First-principles data

At the MACE-MPA-0 (machine-learned potential) level, hafnium tantalum nitride (Hf3Ta4N7) (space group C2/m) shows a formation energy of -1.33 eV per atom.
At the DFT-r2SCAN level, cadmium tungsten nitride (CdWN2) (space group P63/mmc) (with the lattice vectors of ZnWN2) shows an electron effective mass of 0.58 electron masses.
According to WC, the Ag-Cu compound AgCu (space group P4/mmm) has a density of states within about 0.2 eV of the Fermi level of 0.287 states/eV per atom and a mean Fermi velocity of 9.976 10⁵ m/s.
At the DFT-PBEsol level, the Mn-Co compound Mn4Co5 (space group I4/mmm) shows a density of states within about 0.2 eV of the Fermi level of 1.380 states/eV per atom, a spin polarisation near the Fermi level of 19.88 % and a largest spin moment on one atom of 2.297 μB.